DFT results

- Ag3Au (space group I4/mmm), -1% biaxial strain parallel to (001): GGA-PBEsol density of states within about 0.2 eV of the Fermi level 0.259 states/eV per atom, mean Fermi velocity 12.92 10⁵ m/s, energy relative to the unstrained cell 1.276 meV/atom, mean in-plane stress, positive in tension -1.269 GPa
- ZrMo2O8 (space group C2/c), -1.5% uniaxial strain along [001]: GGA-PBEsol energy relative to the unstrained cell 1.386 meV/atom, uniaxial stress, positive in tension -2.309 GPa